beta-gallium oxide, hydrogen-lithium pair (H$_{i}$–Li$_{Ga}$), charge 0, spin 1/2, on the Ga site with 4 O at a mean 1.84 Å, about C1 symmetry, nucleus: O with 2 Ga at 1.89 to 2.00 Å and 1 Li at 1.90 Å, with the most spin | r2SCAN on HSE06 geometries (remark: in a test radical the isotropic part was over 25% off the all-electron value) | ¹⁷O isotropic hyperfine coupling constant -101 MHz | anisotropic ¹⁷O hyperfine coupling constant b (A∥ = a + 2b) -115 MHz
baddeleyite (zirconia), hydrogen-aluminum pair (H$_{i}$–Al$_{Zr}$), charge +1, spin 1/2, about C1 symmetry, nucleus: O with 3 Zr at 2.05 to 2.17 Å, 2.67 Å from the atom with the most spin | DD-PBE0 on HSE06 geometries (remark: a lower, rearranged state exists) | ¹⁷O isotropic hyperfine coupling constant -8.79 MHz | anisotropic ¹⁷O hyperfine coupling constant b (A∥ = a + 2b) -11.2 MHz | ¹⁷O quadrupolar coupling constant C$_Q$ -0.67 MHz | Voronoi spin population of the atom 0.065 electrons
corundum (alumina), germanium-germanium pair (GeAl–GeAl), charge -1, spin 1/2, about C1 symmetry, nucleus: O with 3 Al at 1.83 to 1.94 Å and 1 Ge at 2.05 Å, 2.05 Å from the atom with the most spin | HSE06 (remark: this charge is never the stable one) | ¹⁷O isotropic hyperfine coupling constant -130 MHz | anisotropic ¹⁷O hyperfine coupling constant b (A∥ = a + 2b) -20.4 MHz | ¹⁷O quadrupolar coupling constant C$_Q$ 2.40 MHz | electric field gradient asymmetry parameter 0.41 | Voronoi spin population of the atom 0.125 electrons | s-projected spin magnetization within the atom's PAW sphere 0.015 electrons
α-quartz silica (P3$_2$21, no. 154), magnesium-germanium pair (MgSi–GeSi), charge -1, spin 1/2, about C1 symmetry, nucleus: O with 1 Si at 1.61 Å and 1 Ge at 1.74 Å, 2.86 Å from the atom with the most spin | HSE06 (remark: HSE06, which gave the structure, may spread the hole too far) | ¹⁷O isotropic hyperfine coupling constant -0.07 MHz | anisotropic ¹⁷O hyperfine coupling constant b (A∥ = a + 2b) -4.38 MHz | ¹⁷O quadrupolar coupling constant C$_Q$ -6.72 MHz | electric field gradient asymmetry parameter 0.36 | Voronoi spin population of the atom 0.022 electrons | net p-electron spin within the atom's projector augmented-wave sphere 0.020 electrons
α-quartz germanium dioxide, yttrium replacing germanium (YGe), charge +1, spin 1, about C1 symmetry, nucleus: O with 1 Ge at 1.81 Å and 1 Y at 2.44 Å, 2.91 Å from the atom with the most spin | DD-PBE0 on HSE06 geometries (remark: a lower, rearranged state exists; the ground state is unsure) | ¹⁷O isotropic hyperfine coupling constant -26.8 MHz | anisotropic ¹⁷O hyperfine coupling constant b (A∥ = a + 2b) -69.1 MHz | ¹⁷O quadrupolar coupling constant C$_Q$ -14.5 MHz | Voronoi spin population of the atom 0.945 electrons
ferroelectric orthorhombic hafnium oxide, indium replacing hafnium (InHf), charge 0, spin 1/2, about C1 symmetry, nucleus: O with 1 In at 2.07 Å and 2 Hf at 2.08 to 2.14 Å, 2.91 Å from the atom with the most spin | HSE06 (remark: a lower, rearranged state exists; the electron may be partly the host's own) | ¹⁷O isotropic hyperfine coupling constant -4.23 MHz | anisotropic ¹⁷O hyperfine coupling constant b (A∥ = a + 2b) -5.01 MHz | ¹⁷O quadrupolar coupling constant C$_Q$ -3.32 MHz | electric field gradient asymmetry parameter 0.89 | Voronoi spin population of the atom 0.027 electrons | s-projected spin magnetization within the atom's PAW sphere 0.001 electrons
HZO (Pc, no. 7), tungsten-carbon pair (WHf–CO), polar orthorhombic phase, Hf and Zr in alternate (001) planes, charge -1, spin 1/2, on the O site with 1 Hf and 2 Zr at a mean 2.11 Å, about C1 symmetry, nucleus: O with 1 Hf at 2.04 Å, 1 W at 2.09 Å and 1 Zr at 2.11 Å, 2.09 Å from the atom with the most spin | PBEsol on HSE06 geometries | ¹⁷O isotropic hyperfine coupling constant -1.41 MHz | anisotropic ¹⁷O hyperfine coupling constant b (A∥ = a + 2b) -5.10 MHz | ¹⁷O quadrupolar coupling constant C$_Q$ -2.24 MHz | Voronoi spin population of the atom 0.054 electrons
cubic Y2O3 (Ia-3), Ca on Y's site next to Hf on Y's site, charge +1, spin 1/2, on the Y site with 6 O at a mean 2.28 Å and the Y site with 6 O at a mean 2.28 Å, about C1 symmetry, nucleus: O with 3 Y at 2.24 to 2.29 Å and 1 Ca at 2.35 Å, 2.95 Å from the atom with the most spin | HSE06 | ¹⁷O isotropic hyperfine coupling constant -2.90 MHz | anisotropic ¹⁷O hyperfine coupling constant b (A∥ = a + 2b) -4.59 MHz | ¹⁷O quadrupolar coupling constant C$_Q$ 0.82 MHz | electric field gradient asymmetry parameter 0.79 | Voronoi spin population of the atom 0.025 electrons | s-projected spin magnetization within the atom's PAW sphere 0.001 electrons
B1 magnesium oxide, scandium-boron pair (ScMg–BMg), charge -1, spin 1/2, about Cs symmetry, nucleus: O with 1 B at 1.37 Å and 5 Mg at 2.05 to 2.41 Å, 1.37 Å from the atom with the most spin | r2SCAN on HSE06 geometries (remark: in a test radical the isotropic part was over 25% off the all-electron value) | ¹⁷O isotropic hyperfine coupling constant -16.8 MHz | anisotropic ¹⁷O hyperfine coupling constant b (A∥ = a + 2b) -12.2 MHz